Relaxed structures from a DFT study of interstitial Pd in Ga3AlP4 (P-43m)

They can include metastable forms and reference structures, such as a clean host or a free molecule. Learned potentials proposed many of the starting structures, and made any amorphous part.

A periodic cell (Al12Ga36P48Pd, charge +1, atomic moments summing to 0.6 μB), relaxed in r2SCAN:
97
Lattice="5.4595 10.9189 5.4595 5.4595 5.4595 -10.9189 -5.4595 10.9189 -5.4595" pbc="T T T"
P 1.358 17.735 -15.007
Ga 2.729 10.931 -13.645
Ga 0.003 13.636 -13.641
Ga 2.725 16.372 -13.641
P 4.096 12.28 -12.277
P 1.361 15.006 -12.282
P 4.092 17.738 -12.282
P 4.088 23.191 -12.281
Al 5.44 5.454 -10.89
Ga 2.779 8.185 -10.904
Al -0.018 10.94 -10.883
Al 5.46 10.923 -10.911
Ga -2.73 13.637 -10.905
Ga 2.727 13.643 -10.92
Al -0.007 16.362 -10.918
Al 5.453 16.374 -10.919
Ga 2.726 19.1 -10.921
P 6.823 12.284 -9.553
P 4.092 15.007 -9.554
P 1.337 17.744 -9.569
P 4.082 20.476 -9.562
P 4.109 9.561 -9.539
P 1.372 12.288 -9.548
P -1.373 15.006 -9.547
P 6.814 23.191 -9.549
Ga 5.46 8.183 -8.179
Ga 2.732 10.923 -8.185
Ga 8.175 10.917 -8.18
Ga -0.023 13.629 -8.188
Ga 5.453 13.644 -8.181
Ga 2.635 16.322 -8.232
Ga 8.188 16.381 -8.187
Ga 5.452 19.09 -8.238
Ga 2.735 21.842 -8.19
Ga 2.763 5.403 -8.115
Ga -0.033 8.224 -8.102
Ga -2.856 10.986 -8.093
P 4.064 17.662 -6.931
P 4.101 6.821 -6.805
P 6.817 9.548 -6.819
P 1.386 9.559 -6.808
P -1.377 12.282 -6.802
P 4.096 12.279 -6.816
P 1.334 14.986 -6.813
P 6.837 15.002 -6.831
P 1.356 20.48 -6.836
P 6.824 20.465 -6.818
P 4.092 23.198 -6.815
Al 5.456 10.91 -5.454
Ga 2.721 13.634 -5.455
Ga 8.184 13.637 -5.454
Al 5.446 16.329 -5.464
Al -0.025 16.366 -5.457
Al 0 5.454 -5.442
Ga -2.733 8.179 -5.441
Ga 2.734 8.182 -5.443
Al -0.012 10.907 -5.448
Ga -2.747 13.657 -5.438
Ga 2.645 19.121 -5.437
Pd 5.203 18.931 -5.241
P 1.361 6.822 -4.089
P -1.371 9.546 -4.087
P 4.088 9.556 -4.087
P 1.352 12.278 -4.095
P 6.817 12.278 -4.092
P -1.376 15.011 -4.083
P 4.084 14.998 -4.09
P 9.546 14.993 -4.081
P 1.348 17.724 -4.088
P 6.91 17.686 -4.066
P 4.03 20.594 -3.991
Ga -0.017 2.749 -2.721
Ga 2.723 5.455 -2.726
Ga -0.002 8.184 -2.724
Ga 5.444 8.184 -2.729
Ga 2.719 10.917 -2.727
Ga -0.006 13.643 -2.726
Ga 5.455 13.637 -2.727
Ga 2.729 16.369 -2.727
Ga -0.023 19.101 -2.726
P 1.361 4.094 -1.359
P 4.088 6.819 -1.363
P 1.356 9.551 -1.363
P 4.089 12.276 -1.366
P 1.361 15.009 -1.367
P 6.809 14.989 -1.341
P 4.086 17.726 -1.35
P 1.329 20.444 -1.333
Ga 2.72 8.186 -0.002
Al 5.443 10.915 0.004
Ga 2.732 13.647 -0.006
Al -0.002 16.369 -0.002
P 1.377 12.274 1.347
P 4.084 9.546 1.364
P 6.79 12.295 1.366
P 4.078 15.017 1.371
P 4.106 12.271 4.092

A periodic cell (Al6Ga18P24Pd), relaxed in r2SCAN with forces of up to 0.18 eV/Å left:
49
Lattice="-5.4595 -5.4595 5.4595 -5.4595 5.4595 5.4595 -5.4595 0 -10.9189" pbc="T T T"
Ga -8.156 -0.019 -8.151
P -9.522 -1.366 -6.792
P -6.723 1.298 -6.72
Al -10.855 0.042 -5.467
Al -10.928 -5.41 -5.376
Ga -8.162 -2.733 -5.428
Al -5.378 -0.06 -5.373
Ga -8.147 2.731 -5.395
P -12.202 -1.313 -4.128
P -9.521 1.372 -4.058
P -12.26 4.09 -4.058
P -9.522 -4.08 -4.045
P -6.802 -1.386 -4.046
Pd -13.592 -2.729 -2.654
Ga -10.872 -2.714 -2.677
Ga -13.623 0.017 -2.696
Ga -8.163 -0.001 -2.703
Ga -2.696 0 -2.687
Ga -10.893 2.729 -2.694
P -9.52 -1.352 -1.319
P -4.061 -1.382 -1.343
P -15.05 -1.307 -1.272
P -12.252 1.366 -1.329
P -6.797 1.363 -1.348
P -9.509 4.076 -1.336
Ga -8.168 -2.737 0.036
Al -10.888 0.009 0.034
Al -5.466 -0.044 -0.005
Ga -8.15 2.718 0.029
P -4.124 1.323 1.342
P -9.516 -4.093 1.417
P -12.251 -1.35 1.396
P -6.806 -1.38 1.402
P -9.521 1.365 1.395
P -6.804 4.108 1.385
Ga -10.893 -2.722 2.759
Ga -5.427 -2.729 2.763
Ga -13.622 0.002 2.764
Ga -8.161 -0.001 2.759
Ga -10.891 2.712 2.765
Ga -5.458 2.748 2.756
P -6.799 -4.085 4.126
P -9.538 -1.349 4.121
P -12.262 1.364 4.131
P -6.8 1.371 4.116
Ga -8.173 -2.721 5.463
Al -10.894 0.009 5.492
Ga -8.159 2.725 5.492
P -9.529 1.367 6.853

A periodic cell (Al6Ga18P24Pd, charge +1, atomic moments summing to 0.7 μB), relaxed in r2SCAN:
49
Lattice="-5.4595 -5.4595 5.4595 -5.4595 5.4595 5.4595 -5.4595 0 -10.9189" pbc="T T T"
P -6.869 1.352 -6.818
Ga -8.364 -2.676 -5.525
Al -5.486 -0.004 -5.472
Ga -8.239 2.725 -5.471
P -9.682 -4.115 -4.103
P -6.838 -1.385 -4.111
P -9.576 1.353 -4.085
P -4.099 1.353 -4.128
Ga -2.712 0.012 -2.77
Ga -11.002 -2.743 -2.737
Ga -8.195 -0.01 -2.743
Ga -10.949 2.699 -2.714
P -9.539 -1.427 -1.433
P -6.812 1.353 -1.401
P -4.039 -1.323 -1.343
P -12.326 1.338 -1.338
P -9.602 4.03 -1.32
Al -10.813 -0.08 -0.064
Ga -8.189 -2.757 -0.043
Al -5.466 0.005 -0.01
Al -0.069 -0.036 -0.021
Ga -8.139 2.711 -0.015
P -12.297 -1.373 1.346
P -6.826 -1.39 1.317
Pd -12.286 1.343 1.338
P -9.474 1.339 1.342
P -6.812 4.095 1.339
P -4.108 1.364 1.351
Ga -10.9 -2.734 2.713
Ga -5.49 -2.749 2.689
Ga -8.156 -0.037 2.72
Ga -2.752 0.002 2.711
Ga -5.473 2.715 2.715
Ga -13.806 -0.087 2.764
Ga -10.777 2.789 2.765
P -4.179 -1.325 4.043
P -12.272 1.344 4.042
P -6.84 -4.092 4.073
P -9.539 -1.38 4.07
P -6.837 1.364 4.084
P -4.141 4.079 4.094
Ga -8.203 -2.742 5.446
Al -10.9 -0.027 5.422
Al -5.502 0.013 5.471
Ga -8.188 2.708 5.467
P -6.863 -1.362 6.821
P -9.568 1.356 6.811
P -6.852 4.066 6.844
Ga -8.243 -0.035 8.195

A periodic cell (Al12Ga36P48Pd, charge +2, atomic moments summing to 1.4 μB), relaxed in r2SCAN:
97
Lattice="5.4595 10.9189 5.4595 5.4595 5.4595 -10.9189 -5.4595 10.9189 -5.4595" pbc="T T T"
P 1.345 17.733 -15.015
Ga 2.723 10.924 -13.643
Ga 2.627 16.288 -13.538
P 4.104 17.746 -12.263
P 1.311 14.955 -12.222
Al 5.439 10.937 -10.908
Ga 2.74 13.629 -10.886
Al -0.015 16.388 -10.893
Ga 2.712 19.131 -10.911
Al 5.446 21.86 -10.893
P 4.092 9.544 -9.562
P -1.375 15.005 -9.551
P 1.368 17.747 -9.557
P 1.356 12.271 -9.549
P 4.094 15.015 -9.547
P 6.825 17.743 -9.549
P 4.093 20.474 -9.549
Ga 5.455 8.205 -8.176
Ga 2.752 10.93 -8.203
Ga 8.17 10.915 -8.167
Ga 5.464 13.649 -8.186
Ga 0.014 13.665 -8.19
Ga 2.737 16.393 -8.19
Ga 0.002 19.11 -8.181
Ga 5.459 19.108 -8.188
Ga 2.721 21.84 -8.185
Ga 5.43 24.545 -8.194
P 1.423 9.498 -6.879
P 4.102 6.809 -6.83
P 6.809 9.56 -6.814
P -1.359 12.269 -6.831
P 4.093 12.283 -6.819
P 1.374 15.019 -6.837
P 6.825 15.007 -6.825
P 4.103 17.742 -6.825
P 1.367 20.468 -6.826
P 6.823 20.474 -6.827
P 4.086 23.195 -6.816
Al 0.1 10.834 -5.553
Ga -2.84 13.741 -5.568
Ga 2.759 8.174 -5.454
Ga 8.182 13.642 -5.46
Ga 2.737 13.671 -5.479
Al 0.019 16.367 -5.474
Al 5.462 16.371 -5.468
Ga 2.728 19.101 -5.466
Ga 8.185 19.103 -5.47
Al 5.453 21.829 -5.462
Al 5.457 10.93 -5.447
P 1.358 6.835 -4.105
P -1.361 9.57 -4.093
P 4.096 9.553 -4.092
Pd -1.351 12.286 -4.105
P 1.375 12.282 -4.094
P 6.819 12.286 -4.088
P -1.369 15.011 -4.094
P 4.094 15.012 -4.093
P 9.55 15.01 -4.094
P 1.36 17.739 -4.1
P 6.828 17.732 -4.107
P 4.094 20.467 -4.096
Ga 2.742 5.487 -2.75
Ga 5.457 19.086 -2.757
Ga 0.022 8.199 -2.711
Ga 2.74 10.906 -2.711
Ga 5.458 13.648 -2.728
Ga 2.756 16.408 -2.744
Ga 8.186 16.373 -2.735
Ga -0.007 19.092 -2.736
Ga 2.709 21.817 -2.742
Ga 0.111 13.751 -2.618
P 1.303 4.145 -1.432
P -1.368 6.835 -1.368
P 4.099 6.814 -1.358
P 1.38 9.548 -1.352
P 4.101 12.282 -1.359
P 6.823 15.013 -1.367
P -1.366 17.738 -1.365
P 4.106 17.757 -1.357
P 1.354 20.465 -1.379
P 1.431 15.077 -1.303
Ga 2.738 8.177 0.01
Al 0.02 10.901 0.013
Al 5.455 10.9 0.002
Ga 2.755 13.632 0.027
Ga 8.179 13.646 -0.002
Al 5.463 16.376 -0.005
Ga 2.713 19.114 -0.02
P 1.365 6.814 1.366
P 4.094 9.541 1.367
P 6.818 12.279 1.36
P 4.09 15.03 1.366
P 1.37 17.759 1.371
Ga 2.729 10.905 2.725
Ga 5.426 13.629 2.7
P 4.09 12.276 4.091
Al 5.447 10.895 5.438

A periodic cell (Al12Ga36P48Pd), relaxed in r2SCAN:
97
Lattice="5.4595 10.9189 5.4595 5.4595 5.4595 -10.9189 -5.4595 10.9189 -5.4595" pbc="T T T"
P 1.3 17.822 -14.952
Ga 2.725 16.384 -13.619
P 4.099 12.267 -12.261
P 1.354 15.012 -12.282
P 4.084 23.195 -12.281
Al 5.458 5.462 -10.909
Ga 2.733 8.192 -10.922
Al 0.003 10.922 -10.922
Al 5.461 10.909 -10.903
Ga 2.737 13.656 -10.927
Al 0.001 16.393 -10.928
Al 5.459 16.384 -10.917
Ga 2.73 19.112 -10.916
P 1.369 12.297 -9.572
P -1.367 15.033 -9.572
P 4.093 15.022 -9.555
P 1.362 17.75 -9.556
P 4.093 20.481 -9.555
P 4.078 9.567 -9.548
P 6.816 23.215 -9.55
Ga 2.729 5.469 -8.188
Ga 0.01 8.191 -8.193
Ga 2.719 10.936 -8.189
Ga 8.18 10.919 -8.186
Ga 0.045 13.705 -8.244
Ga 5.458 13.652 -8.19
Ga 2.74 16.396 -8.188
Ga 8.192 16.389 -8.184
Ga 5.464 19.118 -8.191
Ga 2.728 21.845 -8.189
Ga 5.448 24.569 -8.184
Ga 5.408 8.247 -8.13
P -1.305 12.356 -6.885
P 4.078 6.837 -6.81
P 1.364 9.562 -6.829
P 6.822 9.575 -6.802
P 4.096 12.287 -6.822
P 1.381 15.026 -6.832
P 6.823 15.021 -6.828
P 4.105 17.755 -6.824
P 1.362 20.48 -6.826
P 6.828 20.482 -6.828
P 4.09 23.204 -6.817
Ga 2.726 2.736 -5.46
Al 0 5.468 -5.459
Ga 2.717 8.2 -5.451
Al 0 10.92 -5.463
Ga 2.729 13.649 -5.46
Ga -2.732 13.689 -5.459
Ga 8.189 13.657 -5.46
Al -0.001 16.368 -5.471
Al 5.459 16.381 -5.458
Ga 2.73 19.112 -5.462
Pd -2.727 10.922 -5.446
Al 5.458 10.936 -5.443
P 1.371 6.819 -4.092
P 4.091 9.563 -4.093
P 1.354 12.291 -4.1
P 6.822 12.301 -4.088
P -1.359 15.023 -4.084
P 4.09 15.019 -4.095
P 9.549 15.018 -4.088
P 1.364 17.73 -4.117
P 6.827 17.747 -4.103
P 4.107 20.468 -4.104
P -1.297 9.501 -4.025
Ga -0.041 19.06 -2.776
Ga 2.737 21.842 -2.763
Ga -2.73 5.472 -2.73
Ga 2.737 5.461 -2.731
Ga 0.047 8.136 -2.67
Ga 5.456 8.193 -2.729
Ga 2.725 10.929 -2.733
Ga 0.008 13.657 -2.724
Ga 5.456 13.659 -2.724
Ga 2.732 16.388 -2.728
P 1.357 4.107 -1.377
P 4.093 6.828 -1.36
P 1.372 9.565 -1.357
P -1.358 12.296 -1.363
P 4.096 12.286 -1.364
P 1.369 15.025 -1.362
P 6.822 15.024 -1.364
P 4.104 17.752 -1.37
P 1.302 20.43 -1.432
Ga 2.731 8.198 0.002
Al 5.461 10.924 0.002
Ga 2.731 13.652 0.001
Al 0.002 16.385 0.004
Ga 2.733 19.093 0.002
P 1.365 6.83 1.361
P 4.089 9.562 1.361
P 1.363 12.289 1.363
P 6.816 12.298 1.364
P 4.089 15.028 1.361
Ga 5.449 13.658 2.725
P 4.106 12.289 4.099

A periodic cell (Al6Ga18P24Pd, charge +2, net moment 2 μB), relaxed in HSE06:
49
Lattice="-5.4595 -5.4595 5.4595 -5.4595 5.4595 5.4595 -5.4595 0 -10.9189" pbc="T T T"
P -6.838 1.353 -6.83
Ga -8.338 -2.63 -5.602
Al -5.483 0.001 -5.46
Ga -8.229 2.722 -5.501
P -9.556 -4.114 -4.109
P -6.842 -1.399 -4.109
P -9.567 1.353 -4.112
P -4.109 1.35 -4.11
P -12.282 4.091 -4.092
Ga -10.952 -2.75 -2.752
Ga -8.203 -0.002 -2.752
Ga -2.71 0.017 -2.752
Ga -10.938 2.702 -2.752
Ga -5.34 -2.627 -2.619
P -9.513 -1.438 -1.441
P -12.321 1.345 -1.366
P -6.838 1.356 -1.391
P -4.031 -1.296 -1.299
P -9.635 4.016 -1.307
Al -10.842 -0.115 -0.118
Ga -8.2 -2.754 -0.011
Al -5.487 0.018 0.007
Ga -8.187 2.704 -0.008
P -12.293 -1.369 1.347
P -6.85 -1.374 1.332
Pd -12.288 1.353 1.342
P -4.112 1.37 1.349
P -6.845 4.083 1.347
P -9.59 1.343 1.356
Ga -5.5 -2.752 2.686
Ga -10.902 -2.737 2.737
Ga -8.213 -0.048 2.733
Ga -2.735 0.017 2.692
Ga -5.49 2.705 2.708
Ga -13.767 -0.138 2.825
P -4.19 -1.294 4.006
P -6.813 -4.102 4.093
P -9.556 -1.39 4.097
P -12.276 1.348 4.069
P -6.866 1.357 4.068
P -4.129 4.066 4.067
Ga -8.192 -2.754 5.449
Al -10.91 -0.042 5.448
Al -5.463 5.421 5.429
Al -5.51 0.02 5.454
Ga -8.176 2.708 5.476
P -6.836 -1.376 6.809
P -9.57 1.352 6.809
Ga -8.237 -0.051 8.169

A periodic cell (Al6Ga18P24Pd, charge +1, net moment 1 μB), relaxed in HSE06 with forces of up to 0.16 eV/Å left:
49
Lattice="-5.4595 -5.4595 5.4595 -5.4595 5.4595 5.4595 -5.4595 0 -10.9189" pbc="T T T"
Ga -8.11 -0.106 -8.126
P -9.537 -1.398 -6.793
P -6.803 1.35 -6.809
Ga -8.163 -2.766 -5.447
Al -10.886 -0.009 -5.448
Al -5.444 -0.005 -5.44
Ga -8.155 2.717 -5.448
P -9.533 -4.103 -4.074
P -12.235 -1.354 -4.067
P -6.791 -1.395 -4.1
P -9.527 1.361 -4.093
P -12.229 4.065 -4.091
Ga -8.249 -0.112 -2.79
Ga -10.901 -2.75 -2.715
Ga -13.611 0 -2.72
Ga -10.885 2.705 -2.716
Ga -2.795 0.056 -2.648
P -6.839 1.295 -1.457
P -12.253 1.353 -1.356
P -9.541 4.105 -1.358
P -9.55 -1.394 -1.332
P -4.08 -1.385 -1.329
P -14.97 -1.349 -1.337
Ga -8.154 -2.744 0.01
Al -5.46 -0.053 0.016
Al -16.349 -0.002 0.023
Al -10.904 -0.007 0.012
Ga -8.261 2.66 -0.044
Pd -5.688 2.559 0.231
P -9.542 -4.09 1.363
P -12.275 -1.357 1.37
P -6.805 -1.387 1.391
P -9.55 1.346 1.393
P -3.973 1.33 1.43
P -6.819 4.218 1.459
Ga -10.906 -2.723 2.697
Ga -5.428 -2.748 2.741
Ga -13.627 -0.001 2.74
Ga -8.151 0 2.727
Ga -10.903 2.723 2.753
Ga -5.407 2.704 2.835
P -6.787 -4.105 4.112
P -9.516 -1.364 4.107
P -6.806 1.34 4.121
P -12.262 1.357 4.103
Ga -8.103 -2.721 5.489
Al -10.881 0.037 5.476
Ga -8.153 2.717 5.479
P -9.51 1.367 6.844

A periodic cell (Al6Ga18P24Pd), relaxed in HSE06:
49
Lattice="-5.4595 -5.4595 5.4595 -5.4595 5.4595 5.4595 -5.4595 0 -10.9189" pbc="T T T"
P -6.826 1.358 -6.822
Ga -8.189 -2.708 -5.461
Al -10.912 -0.001 -5.464
Al -5.456 -0.004 -5.461
Ga -8.182 2.711 -5.46
P -6.818 -1.361 -4.091
P -4.073 1.344 -4.1
P -9.546 1.361 -4.101
P -9.62 -4.028 -4.034
Ga -10.876 2.787 -2.792
Ga -10.962 -2.667 -2.667
Ga -5.452 -2.723 -2.733
Ga -8.191 -0.005 -2.732
Ga -2.712 -0.012 -2.733
Ga -5.407 2.659 -2.67
P -6.811 -4.082 -1.366
P -4.086 -1.366 -1.372
P -12.219 1.425 -1.431
P -9.544 4.103 -1.369
P -9.547 -1.346 -1.34
P -6.832 1.338 -1.345
Ga -8.185 -2.731 0.001
Pd -13.643 -0.007 0.011
Al -10.921 0.01 0.011
Al -5.457 -0.025 -0.001
Ga -8.197 2.726 -0.009
P -1.365 -1.346 1.337
P -4.082 1.341 1.342
P -6.827 4.09 1.342
P -12.211 -1.432 1.432
P -6.83 -1.366 1.368
P -9.556 1.37 1.368
Ga -5.465 -2.723 2.728
Ga -13.635 0.012 2.746
Ga -8.202 -0.008 2.726
Ga -2.724 -0.005 2.725
Ga -5.506 2.664 2.67
P -4.156 4.035 4.023
P -6.82 -4.092 4.086
P -9.541 -1.37 4.11
P -4.096 -1.362 4.084
P -6.839 1.343 4.096
Al -5.45 -5.447 5.443
Ga -8.174 -2.733 5.464
Al -10.915 0.002 5.455
Ga -8.187 2.73 5.453
P -6.826 -1.353 6.821
P -9.565 1.381 6.817
Ga -8.2 0.013 8.163

A periodic cell (Al6Ga18P24Pd, charge +4), relaxed in HSE06:
49
Lattice="-5.4595 -5.4595 5.4595 -5.4595 5.4595 5.4595 -5.4595 0 -10.9189" pbc="T T T"
P -6.787 -1.336 -9.53
P -6.807 1.38 -6.812
Ga -8.371 -2.588 -5.635
Al -5.448 0.016 -5.455
Ga -8.222 2.755 -5.519
P -9.503 -4.081 -4.106
P -6.806 -1.441 -4.11
P -12.251 -1.346 -4.101
P -9.538 1.378 -4.109
Ga -8.18 0.006 -2.761
Ga -2.67 0.055 -2.752
Ga -10.923 -2.726 -2.736
Ga -10.898 2.729 -2.745
Ga -5.249 -2.582 -2.579
P -9.473 -1.419 -1.449
P -6.811 1.382 -1.415
P -3.971 -1.237 -1.277
P -12.319 1.391 -1.333
P -9.617 4.039 -1.299
Al -10.791 -0.1 -0.15
Ga -8.176 -2.731 -0.017
Al -5.457 0.054 0.002
Ga -8.154 2.734 -0.034
P -9.541 -4.083 1.347
P -12.266 -1.278 1.347
P -6.83 -1.336 1.313
Pd -12.25 1.389 1.336
P -6.831 4.109 1.341
P -9.585 1.386 1.357
P -4.081 1.402 1.353
Ga -10.849 -2.7 2.748
Ga -5.493 -2.716 2.681
Ga -8.19 -0.048 2.744
Ga -2.711 0.046 2.701
Ga -5.467 2.725 2.695
Ga -13.759 -0.124 2.852
P -4.197 -1.242 3.987
P -12.219 1.39 4.04
P -6.771 -4.066 4.111
P -9.515 -1.374 4.11
P -6.855 1.398 4.05
P -4.114 4.086 4.059
Al -5.498 0.061 5.45
Al -5.434 5.427 5.421
Ga -8.156 -2.734 5.464
Al -10.859 -0.04 5.456
Ga -8.134 2.744 5.481
P -9.546 1.402 6.812
Ga -8.234 -0.054 8.159

A periodic cell (Al6Ga18P24Pd, charge +3, net moment 1 μB), relaxed in HSE06:
49
Lattice="-5.4595 -5.4595 5.4595 -5.4595 5.4595 5.4595 -5.4595 0 -10.9189" pbc="T T T"
P -6.804 -1.361 -9.523
P -6.821 1.38 -6.812
Ga -8.378 -2.592 -5.577
Al -5.455 0.024 -5.462
Ga -8.222 2.753 -5.498
P -9.572 -4.086 -4.103
P -6.806 -1.402 -4.106
P -12.274 -1.33 -4.089
P -9.548 1.386 -4.091
Ga -8.174 0.018 -2.754
Ga -2.67 0.052 -2.76
Ga -10.953 -2.721 -2.737
Ga -10.908 2.727 -2.709
Ga -5.239 -2.583 -2.64
P -9.489 -1.412 -1.456
P -6.796 1.379 -1.413
P -3.977 -1.252 -1.295
P -12.323 1.384 -1.288
P -9.599 4.043 -1.291
Ga -8.17 -2.732 -0.051
Al -10.772 -0.096 -0.102
Al -5.452 0.048 0
Ga -8.124 2.736 -0.025
P -9.53 -4.081 1.331
P -6.815 -1.359 1.307
P -12.266 -1.313 1.345
Pd -12.253 1.383 1.341
P -9.52 1.379 1.347
P -6.805 4.128 1.327
P -4.083 1.395 1.352
Ga -10.853 -2.707 2.729
Ga -5.482 -2.722 2.687
Ga -8.159 -0.035 2.726
Ga -2.713 0.044 2.703
Ga -5.461 2.735 2.696
Ga -13.785 -0.118 2.801
P -4.184 -1.253 4.005
P -12.216 1.387 3.992
P -6.79 -4.064 4.101
P -9.503 -1.372 4.082
P -6.833 1.393 4.061
P -4.128 4.089 4.083
Al -10.852 -0.027 5.42
Al -5.47 5.434 5.436
Ga -8.164 -2.724 5.464
Al -5.491 0.057 5.462
Ga -8.141 2.733 5.476
P -9.546 1.392 6.811
Ga -8.243 -0.041 8.19

A periodic cell (Al6Ga18P24Pd, charge +2), relaxed in HSE06:
49
Lattice="-5.4595 -5.4595 5.4595 -5.4595 5.4595 5.4595 -5.4595 0 -10.9189" pbc="T T T"
P -6.845 -1.399 -9.493
P -6.87 1.366 -6.765
Ga -8.435 -2.667 -5.506
Al -5.483 -0.018 -5.454
Ga -8.247 2.767 -5.45
Al -10.949 0.038 -5.421
P -9.719 -4.1 -4.077
P -6.818 -1.461 -4.095
P -9.556 1.371 -4.048
Ga -2.694 0.04 -2.772
Ga -11.032 -2.727 -2.707
Ga -8.167 -0.02 -2.737
Ga -10.934 2.707 -2.664
P -9.523 -1.428 -1.445
P -6.769 1.364 -1.43
P -3.987 -1.294 -1.317
P -9.585 4.02 -1.272
P -12.336 1.354 -1.244
Ga -8.168 -2.75 -0.07
Al -10.731 -0.061 -0.052
Al -5.443 0.021 -0.012
Al -0.09 -0.035 0.004
Ga -8.068 2.722 -0.017
P -9.548 -4.094 1.31
P -6.797 -1.394 1.3
P -9.404 1.352 1.336
P -6.781 4.133 1.334
P -12.279 -1.283 1.36
Pd -12.273 1.343 1.361
P -4.095 1.374 1.362
Ga -10.853 -2.695 2.712
Ga -5.486 -2.747 2.699
Ga -8.104 -0.035 2.72
Ga -2.742 0.023 2.735
Ga -5.462 2.731 2.715
Ga -13.874 -0.075 2.774
Ga -10.663 2.798 2.771
P -4.194 -1.293 4.045
P -12.228 1.363 3.97
P -6.832 -4.081 4.093
P -9.496 -1.362 4.068
P -6.809 1.373 4.092
P -4.157 4.095 4.12
Al -10.863 -0.021 5.403
Ga -8.187 -2.727 5.468
Ga -8.159 2.706 5.486
P -6.86 -1.329 6.849
P -9.557 1.366 6.822
Ga -8.257 -0.033 8.231

A periodic cell (Al6Ga18P24Pd, charge +2, net moment 2 μB), relaxed in DD-RSH-CAM:
49
Lattice="-5.4595 -5.4595 5.4595 -5.4595 5.4595 5.4595 -5.4595 0 -10.9189" pbc="T T T"
P -6.834 1.351 -6.826
Ga -8.341 -2.627 -5.606
Al -5.486 0 -5.457
Ga -8.228 2.724 -5.499
P -9.552 -4.118 -4.113
P -6.838 -1.404 -4.112
P -4.114 1.348 -4.113
P -9.569 1.35 -4.114
P -12.277 4.095 -4.093
Ga -10.95 -2.753 -2.754
Ga -8.2 -0.004 -2.755
Ga -2.709 0.02 -2.752
Ga -10.94 2.7 -2.751
Ga -5.335 -2.623 -2.616
P -9.512 -1.44 -1.443
P -12.319 1.34 -1.359
P -6.836 1.353 -1.389
P -4.029 -1.288 -1.292
P -9.643 4.014 -1.299
Al -10.839 -0.119 -0.122
Ga -8.198 -2.758 -0.012
Al -5.488 0.02 0.008
Ga -8.187 2.703 -0.006
P -12.29 -1.362 1.344
P -6.85 -1.37 1.328
Pd -12.287 1.351 1.34
P -4.115 1.369 1.347
P -6.842 4.087 1.344
P -9.596 1.339 1.352
Ga -5.502 -2.752 2.684
Ga -10.905 -2.736 2.736
Ga -8.215 -0.048 2.733
Ga -2.734 0.019 2.691
Ga -5.491 2.707 2.708
Ga -13.771 -0.142 2.829
P -4.198 -1.287 4.004
P -6.808 -4.104 4.098
P -9.559 -1.388 4.1
P -12.272 1.343 4.066
P -6.864 1.355 4.07
P -4.131 4.069 4.071
Ga -8.192 -2.753 5.45
Al -10.911 -0.041 5.446
Al -5.461 5.422 5.43
Al -5.512 0.022 5.455
Ga -8.174 2.709 5.478
P -6.833 -1.372 6.808
P -9.574 1.349 6.805
Ga -8.238 -0.05 8.17

A periodic cell (Al6Ga18P24Pd, charge +1, net moment 1 μB), relaxed in DD-RSH-CAM with forces of up to 0.14 eV/Å left:
49
Lattice="-5.4595 -5.4595 5.4595 -5.4595 5.4595 5.4595 -5.4595 0 -10.9189" pbc="T T T"
Ga -8.109 -0.108 -8.125
P -9.54 -1.395 -6.789
P -6.801 1.347 -6.806
Ga -8.163 -2.765 -5.446
Al -10.887 -0.008 -5.448
Al -5.444 -0.003 -5.44
Ga -8.155 2.718 -5.448
P -9.536 -4.105 -4.076
P -12.232 -1.352 -4.071
P -6.788 -1.391 -4.102
P -9.531 1.36 -4.097
P -12.225 4.068 -4.094
Ga -8.251 -0.111 -2.79
Ga -10.901 -2.75 -2.714
Ga -13.611 -0.001 -2.72
Ga -10.885 2.706 -2.715
Ga -2.797 0.056 -2.649
P -6.836 1.288 -1.452
P -12.25 1.351 -1.353
P -9.544 4.11 -1.354
P -9.554 -1.391 -1.328
P -4.081 -1.385 -1.327
P -14.972 -1.345 -1.333
Ga -8.153 -2.743 0.01
Al -5.458 -0.056 0.016
Al -16.349 -0.001 0.023
Al -10.905 -0.006 0.013
Ga -8.261 2.661 -0.044
Pd -5.688 2.558 0.23
P -9.545 -4.091 1.359
P -12.273 -1.354 1.367
P -6.802 -1.384 1.389
P -9.552 1.343 1.39
P -3.977 1.322 1.428
P -6.819 4.219 1.454
Ga -10.907 -2.724 2.698
Ga -5.428 -2.749 2.742
Ga -13.627 -0.001 2.74
Ga -8.151 0 2.727
Ga -10.903 2.723 2.752
Ga -5.406 2.706 2.833
P -6.785 -4.109 4.115
P -9.518 -1.36 4.109
P -6.802 1.337 4.121
P -12.26 1.355 4.105
Ga -8.105 -2.723 5.489
Al -10.881 0.037 5.476
Ga -8.151 2.716 5.479
P -9.512 1.365 6.841

A periodic cell (Al6Ga18P24Pd), relaxed in DD-RSH-CAM:
49
Lattice="-5.4595 -5.4595 5.4595 -5.4595 5.4595 5.4595 -5.4595 0 -10.9189" pbc="T T T"
P -6.823 1.35 -6.82
Ga -8.188 -2.701 -5.462
Al -5.456 0 -5.458
Ga -8.183 2.703 -5.46
P -6.814 -1.354 -4.094
P -4.077 1.342 -4.101
P -9.553 1.352 -4.104
P -9.62 -4.031 -4.036
Ga -10.875 2.783 -2.789
Ga -10.963 -2.673 -2.671
Ga -5.453 -2.724 -2.732
Ga -8.19 -0.004 -2.729
Ga -2.712 -0.012 -2.733
Ga -5.405 2.665 -2.671
P -6.807 -4.084 -1.356
P -4.089 -1.364 -1.37
P -12.217 1.422 -1.426
P -9.552 4.107 -1.363
P -9.554 -1.344 -1.341
P -6.823 1.337 -1.343
Ga -8.188 -2.729 0.002
Pd -13.644 -0.008 0.012
Al -10.918 0.012 0.012
Al -5.455 -0.025 -0.002
Ga -8.197 2.725 -0.012
P -1.357 -1.347 1.334
P -4.088 1.339 1.339
P -6.828 4.091 1.339
P -12.206 -1.429 1.43
P -6.823 -1.364 1.364
P -9.556 1.368 1.367
Ga -5.461 -2.723 2.727
Ga -8.201 -0.012 2.725
Ga -2.723 -0.006 2.719
Ga -5.504 2.667 2.671
Ga -13.634 0.011 2.755
P -4.16 4.036 4.028
P -6.815 -4.093 4.087
P -9.545 -1.365 4.118
P -4.1 -1.352 4.087
P -6.837 1.343 4.094
Al -5.453 -5.445 5.444
Ga -8.174 -2.735 5.464
Al -10.918 0 5.458
Al -5.458 0.001 5.452
Ga -8.186 2.73 5.452
P -6.822 -1.351 6.816
P -9.567 1.376 6.81
Ga -8.199 0.012 8.158
